Simulation summary

At the r2SCAN+DMFT at 600 K, paramagnetic level, α-MnMoO4 (C2/m, monoclinic) (double counting: following, bands: r2scan, kelvin: 600) shows a theoretical energy gap of the paramagnetic state from dynamical mean-field theory of 2.5 eV, a largest long-lived local moment along one axis in paramagnetic DMFT of 4.80 Bohr magnetons and a maximum root-mean-square z component of the instantaneous local moment in DMFT of 4.82 Bohr magnetons.
At the r2SCAN+DMFT at 600 K, paramagnetic level, Sc3VO6 (Ia-3, cubic) (double counting: following, bands: r2scan, kelvin: 600) shows a theoretical energy gap of the paramagnetic state from dynamical mean-field theory of 1.6 eV, a largest long-lived local moment along one axis in paramagnetic DMFT of 1.95 Bohr magnetons and a maximum root-mean-square z component of the instantaneous local moment in DMFT of 2.13 Bohr magnetons.